First-principles data

4H-carborundum, pair made of B replacing Si and O replacing C, 4H polytype, charge 0, spin 1/2, on the hexagonal site of C and the quasi-cubic site of Si, about Cs symmetry, nucleus: Si with 4 C at 1.88 to 1.90 Å, 2.64 Å from the atom with the most spin, mean of 2 alike by DD-PBE0 on HSE06 geometries (remark: the isotropic part lacks core polarization) -> ²⁹Si Fermi contact term -40.2 MHz, ²⁹Si anisotropic hyperfine parameter b (with A∥ = a + 2b) -1.59 MHz
hydroxylated (0001) surface of α-Al₂O₃ with a bridging OH density of 15.3 nm⁻², F atom (in F4Mo; bonded to Mo; accepting an H bond from O; one of 4 alike) of the adsorbed product of the step O-H* + O-MoF5* → (O)2MoF4* + HF (earlier: MoF6 binds at O-H and loses F as HF), adsorbed at a surface density of 0.73 × 10¹⁴ per cm² by HSE06 ΔSCF on r²SCAN+rVV10 geometries (remark: its lab check passed, but had no case like this; the product may have lower forms) -> F 1s BE (vs. E_vac of the adsorbate-free surface, one-point calibration to experiment) 688.24 eV
diamond cubic Si (Fd-3m), Pt on Si's site, charge +1, 1 unpaired electron, no free-carrier scattering, 1e20 defects/cm³ by PBEsol (partly with r²SCAN force constants) + T-matrix and Boltzmann transport (remark: the same calculation in r2SCAN missed its lab check on dopants that give free carriers; leaves out scattering by the defect's spin or reorientation; rough, as its electronic state depends on the k-points) -> κ_lat at 300 K with boundary scattering (L = 20 nm) 10.4 W m-1 K-1, κ_lat at 300 K with boundary scattering (L = 100 nm) 17.2 W m-1 K-1, κ_lat at 300 K with boundary scattering (L = 1000 nm) 22.6 W m-1 K-1
Co (cobalt metal) (P6₃/mmc), freestanding [10-10]-oriented nanowire, 0.86 nm in diameter,, 24 atoms per unit cell by DFT (PBEsol) (remark: this method missed its lab check on elements' work functions) -> work function 4.39 eV
amorphous In-Ga-Zn-O (In:Ga:Zn = 4:2:3), In atom (bonded to 5 O; 3.68 Å from the defect) at interstitial H (charge -1; as a hydroxyl; nearest metals Zn at 2.3 Å, Zn at 2.5 Å, Zn at 2.7 Å, In at 2.7 Å and In at 2.8 Å) by r2SCAN meta-GGA (remark: not checked against measurements; a learned potential made the glass; it may ionize in a larger cell; metals trap two of the electrons, and in HSE06 such forms are almost never as stable as charge +1; without the cell's charged background, about 0.2 eV higher per unit of positive charge; with the core hole its sign may differ) -> initial-state contribution to the In 1s binding energy shift from the average over In atoms in the defect-free film 0.22 eV, initial-state In 1s core-level binding energy shift relative to the same atom in the defect-free structure 0.00 eV
wurtzite GaN with La on 8.33% of the cation sites, (0001) film at -3% biaxial strain, one quasi-random Ga44La4N48 cell by DFT (PBEsol) (remark: not checked against measurements) -> longitudinal acoustic velocity along c (open circuit) 7.49 km/s
gas-phase dissociation AlMe2(OMe)⁺ → AlMe2 + OCH3⁺ (rearranged) by ωB97M-V//ωB97X-D3(BJ) (remark: not checked against measurements) -> E_diss at 0 K 3.16 eV
amorphous HfO2 with 6.7 OH per nm², reaction O-H* + AlCl3 → O-AlCl2* + HCl (first ligand exchange), 1.19 nm² cell by rev-vdW-DF2//r²SCAN+rVV10 (remark: not checked against measurements; a more strongly bound state lies off this path; one patch of a glass that a learned potential made) -> adsorption energy of the reactant before it reacts (negative values mean binding) -2.45 eV